crystal	system	theory	remark	soft-mode frequency along a [cm-1]	soft-mode frequency along b [cm-1]	soft-mode frequency along c [cm-1]	soft-mode share of the ionic permittivity along a	soft-mode share of the ionic permittivity along b	soft-mode share of the ionic permittivity along c
perovskite SrHfO3 with 2 In substituting for Hf and 1 O vacancy per 8 formula units	lowest-energy ordering sampled, stress-free Pm structure, pseudocubic axes labeled so that a ≤ b ≤ c	PBEsol	the same calculation in r2SCAN+rVV10 missed its lab check	191	216	216	0.36	0.13	0.12
8-formula-unit SrTiO3 perovskite supercell with 2 Bi substituted for Sr and 2 Sc for Ti	disorder modeled by one SQS, zero external stress, Cc space group, a ≤ b ≤ c in pseudocubic notation	LDA	the same calculation in r2SCAN+rVV10 missed its lab check; the cell is polar, so this may be a frozen ferroelectric's response; omits the quantum motion that keeps real SrTiO3 non-polar	44	272	272	0.22	0.10	0.10
8-formula-unit BaTiO3 perovskite supercell with 2 Sr substituted for Ba and 2 Hf for Ti	SG Cm, 1 SQS, stress = 0, pseudocubic a ≤ b ≤ c	r2SCAN+rVV10	this method missed its lab check; the cell is polar, so this may be a frozen ferroelectric's response	193	193	160	0.13	0.13	0.32
anatase TiO2 supercell of 16 formula units with 1 In and 1 P substituting for Ti	lowest-energy configuration found, zero stress, space group Pm, axes of the ideal anatase cell with a ≤ b	r2SCAN+rVV10	this method missed its lab check; the cell is polar, so this may be a frozen ferroelectric's response	33	104	307	0.13	0.10	0.14
8-formula-unit BaTiO3 perovskite supercell with 1 La substituted for Ba and 1 Sc for Ti	unstressed R3m structure, one quasi-random configuration, a ≤ b ≤ c in pseudocubic notation	r2SCAN+rVV10	this method missed its lab check; the cell is polar, so this may be a frozen ferroelectric's response	77	77	77	0.12	0.12	0.12